DD-PBE0 on HSE06 geometries predicts that Li on Zn's site next to N on O's site in InGaZnO4 (P2/m) (Ga and Zn ordered in rows, charge -1, spin 1/2, on the O site with 2 Ga and 2 Zn at a mean 2.03 Å, about Cs symmetry, nucleus: O with 1 Ga at 2.00 Å and 3 In at 2.19 to 2.21 Å, 2.79 Å from the atom with the most spin, mean of 2 alike) has an isotropic ¹⁷O hyperfine constant A_iso of -7.99 MHz, a ¹⁷O anisotropic HFCC A_aniso (A∥ = A_iso + 2A_aniso) of -4.16 MHz, a ¹⁷O C_Q of -1.04 MHz and an atomic spin population (Voronoi partitioning) of 0.022 electrons.

r2SCAN on HSE06 geometries gives the F_O-Al_Si associate in alpha-quartz silicon dioxide (P3221) (charge +1, spin 1/2, about C1 symmetry, nucleus: O with 2 Si at 1.60 to 1.63 Å, 2.53 Å from the atom with the most spin) (remark: HSE06, which gave the structure, may spread the hole too far; in a test radical the isotropic part was over 25% off the all-electron value) an isotropic ¹⁷O hyperfine constant A_iso of -13.1 MHz and a ¹⁷O anisotropic HFCC A_aniso (A∥ = A_iso + 2A_aniso) of -15.8 MHz.

PBEsol on HSE06 geometries gives V_O in ordered Hf0.5Zr0.5O2 (Pc) (polar orthorhombic phase, Hf and Zr in alternate (001) planes, charge +1, spin 1/2, on the O site with 1 Hf and 2 Zr at a mean 2.11 Å, about C1 symmetry, nucleus: O with 2 Zr at 2.11 to 2.36 Å and 2 Hf at 2.18 to 2.19 Å, 4.5 Å from the atom with the most spin) an isotropic ¹⁷O hyperfine constant A_iso of -8.36 MHz, a ¹⁷O anisotropic HFCC A_aniso (A∥ = A_iso + 2A_aniso) of -3.59 MHz, a ¹⁷O C_Q of -0.85 MHz and an atomic spin population (Voronoi partitioning) of 0.059 electrons.

PBEsol on HSE06 geometries predicts that V_Mg in periclase (magnesia) (charge -1, spin 1/2, about C4v symmetry, nucleus: O with 5 Mg at 2.14 to 2.22 Å, with the most spin) (remark: HSE06, which gave the structure, may spread the hole too far) has an isotropic ¹⁷O hyperfine constant A_iso of -22.7 MHz, a ¹⁷O anisotropic HFCC A_aniso (A∥ = A_iso + 2A_aniso) of -66.0 MHz, a ¹⁷O C_Q of -7.61 MHz and an atomic spin population (Voronoi partitioning) of 0.451 electrons.

r2SCAN on HSE06 geometries gives the N_O-Al_Hf associate in m-hafnia (charge -1, spin 1/2, on the O site with 3 Hf at a mean 2.08 Å, about C1 symmetry, nucleus: O with 3 Hf at 2.04 to 2.14 Å, 2.81 Å from the atom with the most spin) (remark: this charge is never the stable one; in a test radical the isotropic part was over 25% off the all-electron value) an isotropic ¹⁷O hyperfine constant A_iso of -13.3 MHz and a ¹⁷O anisotropic HFCC A_aniso (A∥ = A_iso + 2A_aniso) of -5.63 MHz.

PBEsol on HSE06 geometries predicts that the H_i-V_Al associate in α-aluminum oxide (charge 0, spin 1, about C1 symmetry, nucleus: O with 3 Al at 1.80 to 1.88 Å, 2.8 Å from the atom with the most spin) (remark: the ground state is unsure) has an isotropic ¹⁷O hyperfine constant A_iso of -7.47 MHz, a ¹⁷O anisotropic HFCC A_aniso (A∥ = A_iso + 2A_aniso) of -8.58 MHz, a ¹⁷O C_Q of -1.17 MHz and an atomic spin population (Voronoi partitioning) of 0.125 electrons.

DD-PBE0 on HSE06 geometries predicts that As on O's site in wurtzite ZnO (P63mc) (charge 0, spin 1/2, about Cs symmetry, nucleus: O with 4 Zn at 1.97 to 1.99 Å, 3.33 Å from the atom with the most spin, mean of 2 alike) has an isotropic ¹⁷O hyperfine constant A_iso of -14.1 MHz, a ¹⁷O anisotropic HFCC A_aniso (A∥ = A_iso + 2A_aniso) of -5.42 MHz, a ¹⁷O C_Q of -0.75 MHz and an atomic spin population (Voronoi partitioning) of 0.032 electrons.

DD-PBE0 on HSE06 geometries gives Fe_Sn in cassiterite (stannic oxide) (charge 0, spin 2, about D2h symmetry, nucleus: O with 1 Fe at 1.91 Å and 2 Sn at 2.11 to 2.12 Å, 1.91 Å from the atom with the most spin, mean of 4 alike) an isotropic ¹⁷O hyperfine constant A_iso of -6.01 MHz, a ¹⁷O anisotropic HFCC A_aniso (A∥ = A_iso + 2A_aniso) of 3.05 MHz, a ¹⁷O C_Q of 7.23 MHz and an atomic spin population (Voronoi partitioning) of -0.003 electrons.